First-principles data

| Crystal | Case | Method | Remark | Ni 2p3/2 binding energy (referenced to the Fermi level, calibrated to one measured line) [eV] |
|---|---|---|---|---|
| NiSi(010) (clean surface, Pnma indexing, b = shortest axis) | surface Ni atom (bonded to 5 Si, and to Cl of the adsorbate; level with the adsorbate-free surface's top heavy atom) beside intact adsorbed MoCl5, surface coverage 0.89 nm⁻² | r2SCAN ΔSCF on r2SCAN+rVV10 geometries | its lab check passed, but had no case like this; the thin slab distorts; the surface is metastable, as it has a lower form; partly dissociated, with a bond stretched by over 18%; its calibration, in a metal, may not carry over; at best metastable, as a reacted form is lower | 852.61 |